formula & space group & system & method & result \\
\hline
Na2InGaH4 & Amm2 & +1.6% uniaxial strain along [001] & DSH & calculated direct band gap 1.880 eV \\
tetragonal ordered Sr₀.₅Ca₀.₅HfN₂ & P4mm, tetragonal & biaxially strained by +1.6% in the (001) plane & r2SCAN+D3(BJ) & minimum optical phonon frequency ω_min at the Γ point (imaginary modes negative) -76.52 1/cm; average electronic part of the relative permittivity 6.040; orientationally averaged refractive index in the long-wavelength limit 2.458 \\